Relaxed structures from a DFT study of F on O's site next to Sr on Hf's site in HfO2 (P21/c)

They can include metastable forms and reference structures, such as a clean host or a free molecule. Learned potentials proposed many of the starting structures, and made any amorphous part.

A periodic cell (FHf47O95Sr, charge -1), relaxed in HSE06:
144
Lattice="-4.2463 10.3485 -5.2284 4.2463 10.3485 5.2284 11.134 -5.1742 -5.2284" pbc="T T T"
Hf 7.741 7.601 -9.012
O 6.182 6.536 -8.088
O 6.538 3.759 -7.894
O 6.712 9.098 -7.742
F 8.59 7.051 -7.055
O 8.508 1.733 -7.036
O 3.396 6.884 -7.047
Hf 5.064 2.778 -6.765
Hf -0.003 7.99 -6.755
Hf 5.132 7.952 -6.746
Hf 7.333 0.21 -6.329
Sr 7.32 5.273 -6.333
Hf 2.207 5.387 -6.323
Hf 2.219 10.552 -6.308
Hf 7.349 10.564 -6.317
O 9.062 -0.874 -6.031
O 3.902 4.305 -6.037
O 9.328 4.296 -5.973
O -1.184 9.494 -6.019
O 3.936 9.461 -6.024
O 9.081 9.465 -6.029
O 10.917 -3.825 -5.393
O 5.754 1.262 -5.362
O 0.629 6.514 -5.355
O 5.764 11.677 -5.353
O 10.901 1.326 -5.342
O 10.918 6.552 -5.332
O 0.646 11.675 -5.334
O 10.905 11.699 -5.332
O 5.619 6.601 -5.219
O 1.12 9.017 -5.116
O 6.287 9.043 -5.125
O 6.076 3.699 -5.045
O 8.075 0.878 -4.435
O 2.906 6.017 -4.415
O -2.19 11.233 -4.381
O 2.956 11.202 -4.419
O 8.093 11.244 -4.443
O 8.164 6.113 -4.255
Hf 9.784 15.299 -4.151
Hf 9.78 -0.2 -4.138
Hf 4.661 4.968 -4.135
Hf 9.801 4.959 -4.119
Hf -0.464 10.136 -4.129
Hf 4.687 10.115 -4.149
Hf 9.789 10.126 -4.131
Hf 6.873 2.355 -3.692
Hf 12.045 2.377 -3.696
Hf 1.78 7.548 -3.711
Hf 6.89 7.523 -3.687
Hf 12.035 7.545 -3.691
Hf 1.786 12.703 -3.708
Hf 6.872 12.72 -3.716
Hf 12.002 12.729 -3.7
O 8.596 -1.677 -3.404
O 3.471 3.47 -3.386
O 8.598 3.451 -3.415
O -1.65 8.644 -3.41
O 3.5 8.62 -3.42
O 8.601 8.676 -3.38
O -1.616 13.824 -3.403
O 3.492 13.788 -3.432
O 8.495 13.869 -3.408
O 5.315 1.252 -2.722
O 10.456 1.258 -2.727
O 0.228 6.416 -2.743
O 5.318 6.411 -2.671
O 10.49 6.439 -2.698
O 10.442 11.548 -2.723
O 0.183 11.621 -2.716
O 5.305 11.597 -2.735
O 5.324 16.786 -2.731
O 5.808 -1.251 -2.501
O 0.684 3.919 -2.502
O 5.801 3.914 -2.467
O 10.926 3.912 -2.49
O 0.69 9.097 -2.516
O 5.796 9.095 -2.501
O 10.949 9.07 -2.504
O 0.719 14.293 -2.491
O 5.776 14.268 -2.502
O 2.515 1.718 -1.799
O 7.636 1.703 -1.795
O 12.791 1.708 -1.812
O 2.515 6.902 -1.807
O 12.797 6.871 -1.825
O 7.615 12.039 -1.833
O 2.497 12.07 -1.809
O 2.518 17.27 -1.8
O 7.606 6.929 -1.743
Hf -0.894 2.809 -1.55
Hf 4.234 2.806 -1.519
Hf 9.348 2.803 -1.532
Hf -0.863 7.961 -1.528
Hf 4.24 7.974 -1.525
Hf 9.35 7.973 -1.523
Hf 4.226 13.14 -1.532
Hf -0.761 13.232 -1.515
Hf 1.335 0.213 -1.093
Hf 1.344 5.4 -1.097
Hf 6.451 5.391 -1.071
Hf 11.578 5.394 -1.085
Hf 1.326 10.542 -1.067
Hf 6.45 10.551 -1.088
Hf 1.364 15.777 -1.068
O 3.049 4.304 -0.793
O 8.171 4.307 -0.803
O 13.296 4.292 -0.798
O 3.079 9.499 -0.817
O 8.17 9.474 -0.788
O 3.063 14.662 -0.816
O 4.879 6.513 -0.09
O 9.999 6.495 -0.109
O 4.893 11.678 -0.123
O 5.355 3.839 0.132
O 10.472 3.842 0.104
O 0.237 3.858 0.096
O 5.374 9.014 0.113
O 10.491 8.997 0.106
O 0.269 14.222 0.114
O 5.361 14.182 0.109
O 0.255 19.387 0.074
O 0.404 9.012 0.154
O 7.184 6.027 0.836
O 2.082 6.052 0.793
O 12.325 6.072 0.777
O 2.096 11.233 0.801
O 7.204 11.227 0.8
O 2.092 16.395 0.806
Hf 3.794 4.971 1.089
Hf 8.915 4.961 1.088
Hf 3.801 10.139 1.08
Hf 8.922 10.133 1.077
Hf 3.808 15.31 1.078
Hf 11.152 7.55 1.529
Hf 6.021 7.553 1.53
Hf 6.027 12.724 1.528
O 2.642 8.632 1.821
O 7.74 8.634 1.814
O 2.619 13.815 1.802
O 4.456 6.436 2.515
O 4.459 11.606 2.482
O 4.946 9.103 2.718
Hf 3.366 7.984 3.699

A periodic cell (FHf47O95Sr, charge -1), relaxed in DD-r2SCAN (22% exact exchange):
144
Lattice="-4.2408 10.328 -5.2028 4.2408 10.328 5.2028 11.0645 -5.164 -5.2028" pbc="T T T"
Hf 7.676 7.586 -8.963
O 6.119 6.522 -8.04
O 6.486 3.754 -7.858
O 6.66 9.083 -7.707
O 8.426 1.761 -6.974
O 3.34 6.892 -6.993
F 8.5 7.074 -6.994
Hf 5.021 2.77 -6.73
Hf 5.086 7.934 -6.712
Hf -0.024 7.97 -6.72
Hf 7.275 0.208 -6.295
Sr 7.271 5.262 -6.306
Hf 2.175 5.374 -6.291
Hf 2.186 10.528 -6.277
Hf 7.29 10.54 -6.284
O 9.014 -0.849 -6.021
O 3.879 4.318 -6.025
O 9.304 4.338 -5.98
O -1.183 9.496 -6.006
O 3.911 9.463 -6.012
O 9.031 9.467 -6.015
O 10.84 -3.818 -5.358
O 5.702 1.262 -5.329
O 10.823 1.325 -5.308
O 0.603 6.503 -5.321
O 10.843 6.545 -5.296
O 0.618 11.654 -5.3
O 5.711 11.656 -5.32
O 10.827 11.676 -5.299
O 5.571 6.589 -5.19
O 1.104 8.997 -5.095
O 6.244 9.022 -5.102
O 6.036 3.69 -5.024
O 8.005 0.853 -4.392
O 2.865 5.985 -4.374
O 2.911 11.159 -4.378
O 8.023 11.201 -4.4
O -2.209 11.187 -4.334
O 8.091 6.074 -4.209
Hf 9.721 -0.197 -4.116
Hf 4.628 4.961 -4.115
Hf 9.744 4.955 -4.099
Hf -0.473 10.119 -4.105
Hf 4.65 10.098 -4.127
Hf 9.73 10.11 -4.109
Hf 9.725 15.273 -4.129
Hf 6.825 2.353 -3.674
Hf 11.973 2.373 -3.674
Hf 1.758 7.536 -3.691
Hf 6.84 7.512 -3.667
Hf 11.963 7.535 -3.671
Hf 1.763 12.681 -3.689
Hf 6.822 12.698 -3.695
Hf 11.932 12.707 -3.681
O 8.556 -1.693 -3.406
O 3.456 3.442 -3.386
O 8.564 3.42 -3.425
O -1.635 8.6 -3.414
O 3.485 8.582 -3.419
O 8.562 8.636 -3.381
O 3.478 13.74 -3.432
O -1.606 13.773 -3.403
O 8.455 13.821 -3.41
O 5.273 1.247 -2.701
O 10.389 1.253 -2.705
O 0.209 6.403 -2.722
O 5.276 6.397 -2.653
O 10.422 6.425 -2.68
O 10.375 11.526 -2.703
O 0.166 11.594 -2.695
O 5.261 11.571 -2.714
O 5.281 16.75 -2.711
O 5.775 -1.246 -2.493
O 0.679 3.915 -2.493
O 5.771 3.909 -2.46
O 10.871 3.907 -2.482
O 0.687 9.08 -2.508
O 5.764 9.079 -2.492
O 10.892 9.057 -2.495
O 5.744 14.242 -2.493
O 0.712 14.265 -2.483
O 2.479 1.737 -1.767
O 7.576 1.723 -1.767
O 12.707 1.725 -1.782
O 2.48 6.908 -1.778
O 12.712 6.88 -1.795
O 7.554 12.037 -1.802
O 2.462 12.068 -1.779
O 2.482 17.257 -1.769
O 7.545 6.938 -1.712
Hf -0.894 2.8 -1.54
Hf 4.209 2.797 -1.51
Hf 9.298 2.795 -1.525
Hf -0.863 7.945 -1.517
Hf 4.213 7.956 -1.515
Hf 9.298 7.955 -1.514
Hf 4.2 13.111 -1.522
Hf -0.763 13.201 -1.506
Hf 1.322 0.209 -1.086
Hf 1.33 5.387 -1.09
Hf 6.413 5.378 -1.067
Hf 11.515 5.38 -1.079
Hf 1.311 10.518 -1.061
Hf 6.412 10.528 -1.081
Hf 1.35 15.742 -1.062
O 3.045 4.317 -0.805
O 8.142 4.321 -0.819
O 13.242 4.305 -0.812
O 3.072 9.501 -0.829
O 8.14 9.477 -0.801
O 3.06 14.655 -0.83
O 4.846 6.502 -0.084
O 9.941 6.485 -0.102
O 4.86 11.657 -0.114
O 0.24 3.846 0.092
O 5.335 3.829 0.127
O 10.424 3.833 0.1
O 5.35 8.993 0.109
O 10.444 8.978 0.102
O 0.273 14.193 0.11
O 5.339 14.152 0.105
O 0.259 19.344 0.071
O 0.407 8.985 0.151
O 2.057 6.017 0.81
O 12.25 6.039 0.793
O 2.07 11.188 0.818
O 7.153 11.182 0.818
O 2.066 16.338 0.825
O 7.133 5.993 0.852
Hf 3.779 4.963 1.085
Hf 8.873 4.955 1.084
Hf 3.784 10.122 1.077
Hf 8.881 10.115 1.074
Hf 3.793 15.283 1.075
Hf 5.993 7.541 1.523
Hf 11.097 7.538 1.522
Hf 5.998 12.702 1.523
O 2.648 8.592 1.795
O 7.72 8.594 1.788
O 2.627 13.765 1.776
O 4.434 6.419 2.509
O 4.436 11.581 2.478
O 4.933 9.087 2.702
Hf 3.361 7.965 3.684

A periodic cell (FHf47O95Sr, charge -1), relaxed in r2SCAN:
144
Lattice="-4.2421 10.3633 -5.2226 4.2421 10.3633 5.2226 11.0983 -5.1817 -5.2226" pbc="T T T"
Hf 7.705 7.608 -8.999
O 6.142 6.543 -8.073
O 6.516 3.766 -7.886
O 6.691 9.114 -7.735
O 8.46 1.765 -7
O 3.361 6.916 -7.018
F 8.535 7.096 -7.02
Hf 5.044 2.782 -6.754
Hf -0.011 8.003 -6.744
Hf 5.11 7.966 -6.736
Hf 7.301 0.213 -6.322
Sr 7.293 5.284 -6.329
Hf 2.189 5.397 -6.317
Hf 2.199 10.569 -6.302
Hf 7.316 10.581 -6.31
O 3.898 4.334 -6.051
O 9.043 -0.852 -6.045
O 9.33 4.349 -6
O -1.178 9.529 -6.03
O 3.928 9.496 -6.037
O 9.061 9.501 -6.041
O 10.869 -3.831 -5.381
O 5.721 1.267 -5.352
O 10.853 1.33 -5.33
O 0.61 6.526 -5.343
O 10.872 6.568 -5.318
O 0.625 11.695 -5.323
O 5.729 11.696 -5.343
O 10.858 11.718 -5.321
O 5.587 6.613 -5.211
O 1.118 9.028 -5.112
O 6.271 9.052 -5.12
O 6.06 3.703 -5.041
O 8.033 0.856 -4.407
O 2.88 6.006 -4.389
O 2.928 11.197 -4.393
O 8.05 11.238 -4.415
O -2.205 11.227 -4.35
O 8.117 6.094 -4.222
Hf 9.751 -0.203 -4.13
Hf 4.646 4.973 -4.127
Hf 9.773 4.967 -4.112
Hf -0.467 10.15 -4.12
Hf 4.67 10.127 -4.141
Hf 9.76 10.139 -4.123
Hf 9.754 15.32 -4.144
Hf 6.846 2.355 -3.689
Hf 12.005 2.376 -3.691
Hf 6.859 7.533 -3.682
Hf 1.766 7.557 -3.707
Hf 11.994 7.556 -3.686
Hf 1.772 12.719 -3.704
Hf 6.842 12.736 -3.712
Hf 11.963 12.747 -3.697
O 8.578 -1.699 -3.421
O 8.586 3.432 -3.438
O 3.467 3.454 -3.402
O -1.636 8.631 -3.427
O 3.497 8.612 -3.435
O 8.586 8.664 -3.396
O -1.606 13.822 -3.418
O 3.49 13.787 -3.447
O 8.478 13.867 -3.427
O 5.286 1.251 -2.714
O 10.413 1.256 -2.718
O 0.211 6.424 -2.735
O 5.288 6.419 -2.665
O 10.447 6.447 -2.692
O 0.167 11.634 -2.706
O 5.274 11.609 -2.726
O 10.399 11.564 -2.715
O 5.294 16.807 -2.723
O 5.796 -1.249 -2.501
O 0.688 3.928 -2.5
O 5.791 3.924 -2.467
O 10.903 3.921 -2.49
O 0.696 9.112 -2.516
O 5.786 9.11 -2.499
O 10.925 9.088 -2.502
O 0.722 14.315 -2.49
O 5.765 14.291 -2.501
O 2.49 1.743 -1.773
O 7.598 1.729 -1.771
O 12.74 1.732 -1.786
O 2.491 6.932 -1.783
O 12.746 6.903 -1.8
O 2.473 12.108 -1.784
O 7.575 12.079 -1.807
O 2.493 17.316 -1.775
O 7.567 6.961 -1.717
Hf -0.892 2.815 -1.545
Hf 4.223 2.812 -1.514
Hf 9.324 2.809 -1.529
Hf -0.859 7.976 -1.521
Hf 4.227 7.988 -1.518
Hf 9.323 7.987 -1.518
Hf 4.214 13.161 -1.526
Hf -0.759 13.252 -1.51
Hf 1.325 0.215 -1.092
Hf 1.334 5.41 -1.096
Hf 6.428 5.401 -1.071
Hf 11.541 5.404 -1.085
Hf 1.313 10.559 -1.067
Hf 6.425 10.568 -1.087
Hf 1.354 15.801 -1.066
O 3.053 4.333 -0.811
O 8.16 4.335 -0.824
O 13.272 4.321 -0.817
O 3.079 9.533 -0.835
O 8.158 9.51 -0.807
O 3.066 14.705 -0.835
O 4.854 6.525 -0.086
O 9.96 6.507 -0.105
O 4.868 11.698 -0.117
O 5.35 3.841 0.13
O 10.451 3.845 0.102
O 0.244 3.859 0.094
O 5.366 9.024 0.112
O 10.471 9.008 0.104
O 0.278 14.242 0.114
O 5.355 14.199 0.107
O 0.263 19.411 0.074
O 0.412 9.015 0.152
O 2.063 6.039 0.815
O 12.278 6.059 0.799
O 2.075 11.226 0.824
O 7.17 11.221 0.823
O 2.072 16.395 0.83
O 7.151 6.014 0.858
Hf 3.787 4.975 1.091
Hf 8.893 4.967 1.09
Hf 8.901 10.146 1.08
Hf 3.792 10.152 1.083
Hf 3.802 15.331 1.081
Hf 6.002 7.562 1.528
Hf 11.118 7.559 1.526
Hf 6.007 12.74 1.527
O 2.65 8.621 1.801
O 7.733 8.624 1.792
O 2.629 13.812 1.781
O 4.436 6.441 2.517
O 4.439 11.62 2.485
O 4.945 9.119 2.714
Hf 3.364 7.997 3.7
